[Boltzmann equation in r2SCAN+rVV10] rhombohedral Mg₄Se₃S in R3m: ratio of κ_L in the most conductive direction to that in the least conductive at room temperature (Boltzmann transport, r²SCAN) = 1.49, minimum over directions of the lattice thermal conductivity κ_l at room temperature from r2SCAN Boltzmann transport = 12.17 W/mK, mode-averaged phonon linewidth normalized by frequency at room temperature in r2SCAN with van der Waals corrections = 0.7 %, orientation-averaged phonon thermal conductivity at room temperature from r²SCAN Boltzmann transport calculations = 16.15 W/mK
[Boltzmann equation in r2SCAN] gamma-MnS in P63mc (remark: without scattering by spins): ratio of κ_L in the most conductive direction to that in the least conductive at room temperature (Boltzmann transport, r²SCAN) = 1.05, minimum over directions of the lattice thermal conductivity κ_l at room temperature from r2SCAN Boltzmann transport = 16.51 W/mK, orientationally averaged κ_lat at room temperature from r2SCAN = 16.8 W/mK
[Boltzmann equation in r2SCAN] MnSe in P63mc (remark: without scattering by spins): ratio of κ_L in the most conductive direction to that in the least conductive at room temperature (Boltzmann transport, r²SCAN) = 1.16, minimum over directions of the lattice thermal conductivity κ_l at room temperature from r2SCAN Boltzmann transport = 8.87 W/mK, orientationally averaged κ_lat at room temperature from r2SCAN = 9.3 W/mK
[Boltzmann equation in r2SCAN] tetragonal AlFeN₂ in P-4m2 (remark: without scattering by spins): ratio of κ_L in the most conductive direction to that in the least conductive at room temperature (Boltzmann transport, r²SCAN) = 1.68, minimum over directions of the lattice thermal conductivity κ_l at room temperature from r2SCAN Boltzmann transport = 51.33 W/mK, orientation-averaged phonon thermal conductivity at room temperature from r²SCAN Boltzmann transport calculations = 74.68 W/mK
[Boltzmann equation in r2SCAN+rVV10] tetragonal Sn₂ZnCdSb₄ in I-4 (remark: without scattering by electrons): ratio of κ_L in the most conductive direction to that in the least conductive at room temperature (Boltzmann transport, r²SCAN) = 1.04, minimum over directions of the lattice thermal conductivity κ_l at room temperature from r2SCAN Boltzmann transport = 7.00 W/mK, mean phonon thermal conductivity κ_ph at room temperature calculated using r2SCAN with van der Waals corrections = 7.2 W/mK
[Boltzmann equation in r2SCAN] rhombohedral IrLa₆O₁₂ in R-3 (remark: without scattering by spins): ratio of κ_L in the most conductive direction to that in the least conductive at room temperature (Boltzmann transport, r²SCAN) = 1.26, minimum over directions of the lattice thermal conductivity κ_l at room temperature from r2SCAN Boltzmann transport = 3.71 W/mK, orientationally averaged κ_lat at room temperature from r2SCAN = 4 W/mK
[Boltzmann equation in r2SCAN+rVV10] MgCdTeSe in R3m: ratio of κ_L in the most conductive direction to that in the least conductive at room temperature (Boltzmann transport, r²SCAN) = 1.25, minimum over directions of the lattice thermal conductivity κ_l at room temperature from r2SCAN Boltzmann transport = 5.61 W/mK, mode-averaged phonon linewidth normalized by frequency at room temperature in r2SCAN with van der Waals corrections = 1.5 %, orientation-averaged phonon thermal conductivity at room temperature from r²SCAN Boltzmann transport calculations = 6.55 W/mK
[Boltzmann equation in r2SCAN+rVV10] GaIrSe3 in P-3m1 (remark: without scattering by electrons): ratio of κ_L in the most conductive direction to that in the least conductive at room temperature (Boltzmann transport, r²SCAN) = 25.66, minimum over directions of the lattice thermal conductivity κ_l at room temperature from r2SCAN Boltzmann transport = 1.05 W/mK, mean phonon thermal conductivity κ_ph at room temperature calculated using r2SCAN with van der Waals corrections = 18.3 W/mK
[Boltzmann equation in r2SCAN] orthorhombic ZrGd₂O₅ in Cmcm (remark: without scattering by spins): ratio of κ_L in the most conductive direction to that in the least conductive at room temperature (Boltzmann transport, r²SCAN) = 1.66, minimum over directions of the lattice thermal conductivity κ_l at room temperature from r2SCAN Boltzmann transport = 6.52 W/mK, orientationally averaged κ_lat at room temperature from r2SCAN = 9.1 W/mK
[Boltzmann equation in r2SCAN+rVV10] orthorhombic vanadium monosulfide in Cmcm (remark: without scattering by spins): ratio of κ_L in the most conductive direction to that in the least conductive at room temperature (Boltzmann transport, r²SCAN) = 1.45, minimum over directions of the lattice thermal conductivity κ_l at room temperature from r2SCAN Boltzmann transport = 9.74 W/mK, mean phonon thermal conductivity κ_ph at room temperature calculated using r2SCAN with van der Waals corrections = 12.2 W/mK
[Boltzmann equation in r2SCAN+rVV10] monoclinic Al₂GaSb₃ in Cc: ratio of κ_L in the most conductive direction to that in the least conductive at room temperature (Boltzmann transport, r²SCAN) = 1.09, minimum over directions of the lattice thermal conductivity κ_l at room temperature from r2SCAN Boltzmann transport = 39.44 W/mK, average relative linewidth ⟨Γ/ω⟩ at room temperature from the r2SCAN phonon Boltzmann equation = 0.37 %, orientation-averaged phonon thermal conductivity at room temperature from r²SCAN Boltzmann transport calculations = 40.80 W/mK
[Boltzmann equation in r2SCAN+rVV10] triclinic Sn₂In₆Cd₂AsP₉ in P1: ratio of κ_L in the most conductive direction to that in the least conductive at room temperature (Boltzmann transport, r²SCAN) = 1.10, minimum over directions of the lattice thermal conductivity κ_l at room temperature from r2SCAN Boltzmann transport = 19.03 W/mK, average relative linewidth ⟨Γ/ω⟩ at room temperature from the r2SCAN phonon Boltzmann equation = 0.52 %, mean phonon thermal conductivity κ_ph at room temperature calculated using r2SCAN with van der Waals corrections = 19.9 W/mK